First-principles data

Zn2VN3 (No. 36), at 300 K by DFT (r2SCAN) -> lattice thermal conductivity 28 W/(m K), isotopically pure lattice thermal conductivity 29 W/(m K), lattice thermal conductivity in 100 nm grains 9.2 W/(m K), lattice thermal diffusivity 10 mm²/s, isochoric heat capacity 2.67 MJ/(m³ K), heat capacity weighted anharmonic linewidth percent of frequency 1.3
BaCaMgBi2 (Cmc21), at 300 K by r²SCAN+rVV10 -> lattice thermal conductivity 1.9 W/(m K), isotopically pure lattice thermal conductivity 2.0 W/(m K), lattice thermal conductivity in 100 nm grains 1.4 W/(m K), lattice thermal diffusivity 1.7 mm²/s, isochoric heat capacity 1.16 MJ/(m³ K), heat capacity weighted anharmonic linewidth percent of frequency 1.5
BaTiIrO6 (No. 149), at 300 K by DFT (r2SCAN) -> lattice thermal conductivity 3.4 W/(m K), isotopically pure lattice thermal conductivity 3.4 W/(m K), lattice thermal conductivity in 100 nm grains 2.6 W/(m K), lattice thermal diffusivity 1.6 mm²/s, isochoric heat capacity 2.14 MJ/(m³ K), heat capacity weighted anharmonic linewidth percent of frequency 3.0
Ba5SrTe6 (C2/m), at 300 K by r²SCAN+rVV10 -> lattice thermal conductivity 5.8 W/(m K), isotopically pure lattice thermal conductivity 5.9 W/(m K), lattice thermal conductivity in 100 nm grains 4.0 W/(m K), lattice thermal diffusivity 6.0 mm²/s, isochoric heat capacity 0.97 MJ/(m³ K), heat capacity weighted anharmonic linewidth percent of frequency 0.90
BaRhF5 (No. 19), at 600 K by DFT (r2SCAN) -> lattice thermal conductivity 0.87 W/(m K), isotopically pure lattice thermal conductivity 0.87 W/(m K), lattice thermal conductivity in 100 nm grains 0.83 W/(m K), lattice thermal diffusivity 0.31 mm²/s, isochoric heat capacity 2.79 MJ/(m³ K), heat capacity weighted anharmonic linewidth percent of frequency 7.8
Sr3SiP4 (No. 62), at 600 K by DFT (r2SCAN) -> lattice thermal conductivity 1.0 W/(m K), isotopically pure lattice thermal conductivity 1.0 W/(m K), lattice thermal conductivity in 100 nm grains 0.85 W/(m K), lattice thermal diffusivity 0.61 mm²/s, isochoric heat capacity 1.64 MJ/(m³ K), heat capacity weighted anharmonic linewidth percent of frequency 4.2
Ba3Te2Se (No. 164), at 600 K by r²SCAN+rVV10 -> lattice thermal conductivity 2.3 W/(m K), isotopically pure lattice thermal conductivity 2.3 W/(m K), lattice thermal conductivity in 100 nm grains 1.9 W/(m K), lattice thermal diffusivity 2.3 mm²/s, isochoric heat capacity 1.01 MJ/(m³ K), heat capacity weighted anharmonic linewidth percent of frequency 2.7
LaMnOSe2 (C2/m), at 600 K by DFT (r2SCAN) (remark: metallic, and in good metals electrons carry most of the heat; the lattice part leaves out scattering by electrons, so may be too high) -> lattice thermal conductivity (a) 1.7 W/(m K), lattice thermal conductivity (b) 2.0 W/(m K), lattice thermal conductivity (c) 1.3 W/(m K)